Computed values

We ran r2SCAN meta-GGA on rhombohedral CuInSn (space group No. 160) and found that its mean atomic volume is 21 Å³/atom.

When monoclinic AgCu<sub>2</sub>Ni (space group No. 10) (under biaxial strain of +2% in the (100) plane, other dimensions fixed) is calculated with SCAN, the density of states within about 0.2 eV of the Fermi energy is 0.494 states/eV per atom, the Fermi-surface average of v<sub>F</sub> is 5.195 10⁵ m/s, the E<sub>strained</sub> − E<sub>unstrained</sub> is 8.524 meV/atom and the average in-plane stress (σ<sub>xx</sub> + σ<sub>yy</sub>)/2 (tensile > 0) is 6.230 GPa.